Calculated properties

| compound | symmetry | system | theory | remark | result |
|---|---|---|---|---|---|
| reaction Pt(CH2CHCH2)2* → Pt(CH2CHCH2)(CH2CHCH)* + H* on Si-terminated PtSi(011) (axes b < a < c) precovered with 3.8 N(CH3)2 per nm² | - | simulation cell of 1.58 nm² in the surface plane | optB88-vdW//rev-vdW-DF2 | the same calculation in rev-vdW-DF2 missed its lab check on clean surfaces' barriers; it binds differently on the clean surface | difference in gas-referenced transition-state energy between the covered and clean surfaces (covered − clean) 2.45 eV |
| bare rutile SnO$_{2}$(110) | - | ordered monolayer of the phosphonic acid C6H6F9O3P (R-PO(OH)2 → RPO3H* + H*, R = 1H,1H,2H,2H-perfluorohexyl, H* on a surface anion), Γ = 3.11 molecules nm⁻², 2/cell | BEEF-vdW on rev-vdW-DF2 geometries | this kind of calculation missed its lab check; sensitive to the slab's thickness; such changes were mostly too negative; a proton has passed between the heads, so the equation gives their average form | work function change upon coating (vacuum level shift, no band bending) 0.20 eV |
| anatase TiO$_{2}$ | I4$_{1}$/amd | Fe$_\text{Ti}$ defect, N↑ − N↓ equivalent to 5 μB at q = -1 and 4 μB at q = -2 | HSE06 | - | (1-/2-) defect level above the top of the valence band 3.63 eV; (1-/2-) defect level below the bottom of the conduction band 0.05 eV |
| 4H-SiC | - | vanadium dopant on a silicon site next to a silicon monovacancy, 4H polytype, charge -2, spin 1/2, on the hexagonal site of Si and the quasi-cubic site of Si, about C1 symmetry, nucleus: Si with 4 C at 1.83 to 1.91 Å, 1.83 Å from the atom with the most spin, the lower in isotropic coupling's size of 2 such | r2SCAN on HSE06 geometries | the ground state is unsure | net spin within the atom's Voronoi cell 0.003 electrons |
| Pt | Fm$\bar{3}$m | Zn$_\text{Pt}$–V$_\text{Pt}$ center, in the lowest-energy configuration along its migration path | RPBE | a rival form or path lies close; the same calculation in PBEsol missed its lab check | Ω$_{rel}$ -8.6 Å³ |
| wurtzite AlN | P6$_{3}$mc | Hf$_\text{Al}$–Zn$_\text{Al}$ center, charge +1, spin 1/2, about Cs symmetry, nucleus: Al with 4 N at 1.87 to 1.90 Å, 1.9 Å from the atom with the most spin | r2SCAN on HSE06 geometries | the isotropic part lacks core polarization | a$_{iso}$(²⁷Al) -22.2 MHz; axial part b of the aluminum-27 hyperfine interaction (A∥ = A$_{iso}$ + 2b) 0.80 MHz |
| Al at the Σ3 (112)[1-10] symmetric tilt grain boundary (coherent twin) in bcc W | - | substituting for W, 1.36 solute atoms per nm² | r2SCAN | - | nearest-neighbor Al-W distance (shortest) 2.71 Å; net Bader charge of the Al solute atom 1.55 e; solute-induced expansion normal to the boundary (relative to the clean boundary) -0.02 Å |
| the reaction MoH2Cp2* → MoH2(cyclo[CCHCHCHCH])(Cp)* + H* on Si-terminated tetragonal MoSi2(112) precovered with 19.4 Mo per nm² | - | 1.65 nm² cell | RPBE//rev-vdW-DF2 | - | E$_{a}$,app (from the gas-phase reactant) -1.53 eV |
| gas-phase dissociative electron attachment e⁻ + In(OH)(Me-amd)2 → In(Me-amd)2⁻ + OH | - | Me-amd: N,N'-dimethylacetamidinato | ωB97M-V//ωB97X-D3(BJ) | not checked against measurements | thermodynamic energy threshold E$_{thr}$ at 0 K 2.53 eV |
| a 6-atom Cu cluster on bare GaAs(110) | - | lowest form found, unreacted with the surface | HSE06+D3(BJ)//r2SCAN+rVV10 | the same calculation in r2SCAN+rVV10 missed its lab check; an atom lies within the surface; includes a change of depth between the clusters; a larger cell may hold a lower, longer shape; rests on an intact structure that is metastable against reacting with the surface | E$_{frag}$ (4 + 2 atoms, fragments adsorbed) 0.16 eV |
| diamond-cubic Ge | Fd$\bar{3}$m | S$_\text{Ge}$–F$_\text{i}$ center, global-minimum configuration found for each charge state | r2SCAN | - | relaxation volume of the defect with charge -1, electron chemical potential at the VBM 12.9 Å³; defect relaxation volume in charge state -1 at E$_{F}$ = E$_{CBM}$ 5.5 Å³; lower bound over defect orientations of the formation energy change per unit tensile biaxial strain in the (001) plane, charge -1, Fermi level at VBM -97 meV/%; upper bound over defect orientations of the formation energy change per unit tensile biaxial strain in the (001) plane, charge -1, Fermi level at VBM -32 meV/%; strain sensitivity of the defect formation energy under [110] uniaxial tensile stress, signed minimum over orientations (q = -1, Fermi level at VBM) -74 meV/%; max. dE_f/dε over orientations (uniaxial stress ∥ [110], tensile ε > 0, q = -1, E$_{F}$ = E$_{VBM}$) 42 meV/% |
| pristine (111) facet of Ir | - | ordered monolayer of the sulfonic acid C8H18O3S (R-SO3H → RSO3* + ½ H2, R = octyl) | rev-vdW-DF2 | this kind of calculation missed its lab check | surface coverage that minimizes the energy per molecule (out of 3.93, 4.49 and 5.24) 3.93 molecules/nm² |
| VSi$_{2}$ | P6$_{2}$22 | B bound to the V vacancy, 4 Si and 3 V around B, counting V vacancy formation relative to pure V, B supplied by B$_{2}$H$_{6}$ with loss of H$_{2}$ | RPBE on rescaled r2SCAN geometries | not checked against measurements | E$_{sol}$ (no ZPE) 4.05 eV; ZPE-corrected solution energy (ZPE from r2SCAN) 3.75 eV |
| F on O's site in amorphous In-Ga-Zn oxide (In:Ga:Zn = 3:1:2) | - | at an O site originally bonded to In at 2.08 Å, In at 2.16 Å, In at 2.20 Å, In at 2.28 Å, Fermi level at the conduction band minimum, against ½F2 and ½O2 | HSE06 | a learned potential made the glass; not checked against measurements; one site in one model | defect formation energy E^f[X^q] for q = +1 -0.74 eV |
| ScF$_{3}$(100), fivefold site | - | reaction Sc* + 3 F* + CH3COOH(g) → Sc vacancy + ScF2(CH3COO)(g) + HF(g) at a top Sc atom (originally bonded to 5 F), lateral cell area of 1.62 nm² | HSE06-D3(BJ)//r2SCAN+rVV10 | r2SCAN+rVV10 missed its lab check on which materials etch; includes a rearrangement of the surface; the vacancy's form may be peculiar to r2SCAN+rVV10 | overall ΔE per removed atom 5.36 eV |
| C | Fd$\bar{3}$m | Fe$_\text{C}$ defect, charge +1, spin 1/2, about D2d symmetry, nucleus: C with 4 C at 1.54 Å, 3.56 Å from the atom with the most spin, mean of 4 alike | HSE06 | - | A(¹³C) principal value (smallest in magnitude) -0.16 MHz; middle principal component of the carbon-13 HFC tensor (ordered by magnitude) -0.25 MHz; largest-magnitude principal value of the ¹³C hyperfine tensor 1.35 MHz; part of the ¹³C hyperfine constant a$_{iso}$ due to core-electron spin polarization -0.03 MHz |
| In+Gd co-substituted AlN in the zinc blende structure (cation site fractions: In 4.17%, Gd 4.17%) | - | stress-free, Al$_{44}$In$_{2}$Gd$_{2}$N$_{48}$ SQS supercell, one configuration | r2SCAN+rVV10 | - | effective coordination number of Al 4.0; mean bond length at Al sites 1.898 Å; effective coordination number of Gd 4.0; mean bond length at Gd sites 2.212 Å; effective coordination number of In 4.0; mean bond length at In sites 2.114 Å |
| amorphous In-Zn oxide (In:Zn = 1:5) | - | Zn atom (bonded to 4 O; 2.44 Å from the defect) at interstitial H (charge -1; as a hydroxyl; nearest metals Zn at 2.4 Å, Zn at 2.4 Å, In at 2.6 Å, Zn at 2.7 Å and In at 2.9 Å) | HSE06 on r2SCAN geometries | such values missed their lab check; a learned potential made the glass; it may ionize in a larger cell; metals trap two of the electrons, and in HSE06 such forms are almost never as stable as charge +1; the sign means little, as η is near 1 | C_Q (e²qQ/h) of ⁶⁷Zn -19.3 MHz |
| diamond cubic Si | Fd-3m | Zn on Si's site next to interstitial Cr, charge +1, spin 3/2, about C3v symmetry, nucleus: Si with 3 Si at 2.36 Å, 1 Zn at 2.55 Å and 1 Cr at 2.61 Å, 2.61 Å from the atom with the most spin, mean of 3 alike | HSE06 | may be spin-contaminated; the isotropic part lacks core polarization | smallest-magnitude principal value of the ²⁹Si hyperfine tensor 20.6 MHz; intermediate-magnitude principal value of the ²⁹Si hyperfine tensor 24.3 MHz; ²⁹Si principal hyperfine coupling constant of largest magnitude 41.8 MHz |
| amorphous indium gallium zinc oxide with an atomic ratio of In:Ga:Zn = 5:1:3 | - | In atom (bonded to 5 O; 3.68 Å from the defect) at an O vacancy (charge 0; the missing O was bonded to 1 In, 1 Ga and 1 Zn; nearest metals Ga at 1.4 Å, Zn at 1.6 Å, In at 2.1 Å, Zn at 3.3 Å and Zn at 3.4 Å) | LAK on r2SCAN geometries | such values missed their lab check, which had only other elements; a learned potential made the glass; the sign means little, as η is near 1 | ¹¹⁵In NMR quadrupolar coupling parameter C_Q -327 MHz |
| amorphous indium gallium zinc oxide with an atomic ratio of In:Ga:Zn = 3:2:1 | - | In atom (neighbours O at 2.05, 2.10, 2.12, 2.14 and 2.19 Å; nearest metal Ga at 3.09 Å; 3.77 Å from the defect) at an O vacancy holding one H (charge 0; as H on metal; the missing O was bonded to 1 In, 1 Ga and 2 Zn; nearest metals Zn at 1.9 Å, Ga at 1.9 Å, Zn at 2.4 Å, In at 2.4 Å and Ga at 2.6 Å) | HSE06 on r2SCAN geometries | not checked against measurements; a learned potential made the glass; this method's Ga and In couplings were 30 to 70% too small in two measured radicals; the isotropic part lacks core polarization; this form is never the stable one in HSE06 | a$_{iso}$(¹¹⁵In) 31.0 MHz; smallest-magnitude eigenvalue of the In-115 hyperfine matrix 29.0 MHz; ¹¹⁵In A-tensor principal value (middle by absolute value) 29.1 MHz; principal value of A(¹¹⁵In) with the largest magnitude 35.1 MHz |
| α-quartz SiO$_{2}$(0001) hydroxylated with 9.7 geminal silanols per square nanometre | - | reaction O-H* + AlMe3 → O-AlMe2* + CH4 (first ligand exchange), 1.44 nm² slab cell | ωB97M-V//r2SCAN+rVV10 | not checked against measurements | adsorption energy before reaction, E(adsorbed) − E(separated) -0.99 eV; energy of reaction between isolated reactants and isolated products -1.95 eV; reaction energy ΔE, separated reactants → separated products, at the most favorable site found -2.83 eV; reaction energy ΔE, separated reactants → adsorbed products (before desorption) -2.15 eV; ΔE$_{des}$ of the gaseous product 0.19 eV |
| AlH(CH3)2 adsorbed on Al/Rh-terminated RhAl(110) precovered with 7.9 CH3 per nm² | - | 1.01 nm² cell | RPBE//rev-vdW-DF2 | the same calculation in rev-vdW-DF2 missed its lab check on clean surfaces | adsorbate binding energy (negative = attractive) 0.09 eV |
| N on O's site in amorphous Ga-Zn oxide (Ga:Zn = 2:1) | - | Fermi level at the conduction band minimum, against ½N2 and ½O2 | r2SCAN | a learned potential made the glass; not checked against measurements, and a related check on crystals missed; a single hole may be bound too weakly | σ(E$_{f}$) over sites, q = 0 0.17 eV |